Q: What does ωB97X-D3(BJ) give for the transition state of the gas-phase abstraction reaction between GeCl₄ and GeH₃ to give GeCl₃ and GeH₃Cl (on the doublet surface)?
A: The Ge-Cl distance (breaking bond) is 2.29 Å, the Ge-Cl Mayer bond order (breaking bond) is 0.76, the Ge-Cl distance (forming bond) is 2.55 Å and the Ge-Cl Mayer bond order (forming bond) is 0.39.